Simulation summary

| formula | symmetry | case | functional | remark | result |
|---|---|---|---|---|---|
| LuCuO₂(011̄2) surface | No. 166 | - | r2SCAN meta-GGA | - | E_vac − E_VBM 4.7 eV |
| BaHgSe₂ | No. 140 | - | r²SCAN+rVV10 | - | bulk modulus K 33 GPa |
| Ba₂Sr₂La₁₂Ni₁₆Sn₂₉Sb₃ | No. 35 | - | DFT (PBEsol) | - | formation energy from the elements -0.7 eV per atom |
| Pa₂CuAu₃ | No. 69 | - | r2SCAN meta-GGA | - | mean atomic volume 20 A^3/atom |
| W₃₁N₄₈(101̄1) surface | No. 162 | - | r²SCAN+rVV10 | - | surface energy γ 2.4 J m-2 |
| Sr₃IrO₆ | No. 148 | - | r²SCAN+rVV10 | - | site magnetic moment (max.) 1.18 μ_B; magnetic polarization J 0.00 T; E(lowest non-FM order) − E(FM) -41 meV per magnetic atom |
| MgBeSe₂(100) surface | No. 33 | - | r2SCAN meta-GGA | - | surface energy γ 0.5 J m-2 |
| ZrRh₂SnSb₂ | No. 115 | - | HSE06 hybrid DFT | - | theoretical energy band gap 0.0 eV |
| Na₇GdBe₈GaO₄(AsO₄)₇(110) surface | No. 5 | - | r2SCAN meta-GGA | may be polar | surface energy γ 0.8 J m-2 |
| Mn4SiB4 | Immm | (121) surface | r2SCAN meta-GGA | - | surface energy γ 2.0 J m-2 |
| KCdAs | Pnma | - | r²SCAN+rVV10 | - | theoretical energy band gap 0.2 eV |
| Tb₅ZrN₆ | No. 194 | dilute-limit O incorporation | r2SCAN meta-GGA | - | solution energy of O on the N site -7.51 eV; solution energy of O on the N site at saturation -0.43 eV; change in supercell volume on replacing one nitrogen atom with oxygen -2.1 Å^3 |